Computed values

* C16H14F6N4O6S2Te2 (P-1): r2SCAN+rVV10 ΔE(VB1–VB2) 0.18 eV
* ordered Sr₀.₇₅Ca₀.₂₅HfO₃ (Pm): r2SCAN meta-GGA ΔE(VB1–VB2) 0.00 eV
* RaPH (R3m): r2SCAN+rVV10 ΔE(VB1–VB2) 0.00 eV
* C₆H₁₀N₈S₂ (C2/c): r2SCAN+rVV10 ΔE(VB1–VB2) 0.00 eV
* KTlZn2Cl8 (C2/m): r2SCAN+rVV10 ΔE(VB1–VB2) 0.00 eV
* AuAgFr₂Cl₆ (I4/mmm): r2SCAN+rVV10 ΔE(VB1–VB2) 0.95 eV
* RbCdRhCl6 (P312): r2SCAN+rVV10 ΔE(VB1–VB2) 0.00 eV
* C₇H₄N₂F₂ (P1̄): r2SCAN+rVV10 ΔE(VB1–VB2) 0.24 eV
* ReHgO₄Cl (C2/m): r2SCAN+rVV10 ΔE(VB1–VB2) 0.11 eV
* BaMgBe2(BO3)2F2 (P-3c1): r2SCAN meta-GGA ΔE(VB1–VB2) 0.00 eV
* GaPb₂NaO₆ (R3): r2SCAN meta-GGA ΔE(VB1–VB2) 0.00 eV
* ordered Cs₀.₅Rb₀.₅TlBr₄ (I4̄): r2SCAN+rVV10 ΔE(VB1–VB2) 0.00 eV
* SrNaRbBr₄ (P2₁/m): r2SCAN+rVV10 ΔE(VB1–VB2) 0.00 eV
* C₁₈H₂₀N₄O₈ (P1̄): r2SCAN+rVV10 ΔE(VB1–VB2) 0.41 eV
* W₂O₁₁P₂ (P2₁/m): r2SCAN meta-GGA ΔE(VB1–VB2) 0.00 eV
* BiTeI (P63mc): r2SCAN+rVV10 ΔE(VB1–VB2) 0.16 eV
* TiLi₂Cl₆ (R3̄): r2SCAN+rVV10 ΔE(VB1–VB2) 0.07 eV
* In₂BaSe₂S₂ (Cccm): r2SCAN+rVV10 ΔE(VB1–VB2) 0.02 eV
* Na2SnF6 (P42/mnm): r2SCAN meta-GGA ΔE(VB1–VB2) 0.00 eV
* AcSbO₂Se (Cmcm): r2SCAN meta-GGA ΔE(VB1–VB2) 0.00 eV
* GaRhMnTa (F4̄3m): r2SCAN meta-GGA ΔE(VB1–VB2) 0.00 eV
* K2P (R-3m): r2SCAN+rVV10 ΔE(VB1–VB2) 0.00 eV
* Sr2AcPaP4 (P2/m): r2SCAN+rVV10 ΔE(VB1–VB2) 0.24 eV
* Sc₂VO₈As (I4̄m2): r2SCAN meta-GGA ΔE(VB1–VB2) 0.12 eV
* C₂₃H₄₅N₃O₃ (P1): r2SCAN+rVV10 ΔE(VB1–VB2) 0.03 eV
* C₅H₇FO₄ (P2₁/c): r2SCAN+rVV10 ΔE(VB1–VB2) 0.00 eV
* ZrK₂Se₃ (Cmcm): r2SCAN+rVV10 ΔE(VB1–VB2) 0.22 eV
* Li₃VO₄·8H₂O (Pc): r2SCAN+rVV10 ΔE(VB1–VB2) 0.00 eV
* C₁₉H₁₃ClO (Pc): r2SCAN+rVV10 ΔE(VB1–VB2) 0.12 eV
* Pb₃CsCl₇ (C2/m): r2SCAN+rVV10 ΔE(VB1–VB2) 0.00 eV
* C₁₂H₁₂ClN₃O₅ (P1̄): r2SCAN+rVV10 ΔE(VB1–VB2) 0.10 eV
* CaAs₂O₆ (P3̄1m): r2SCAN meta-GGA ΔE(VB1–VB2) 0.01 eV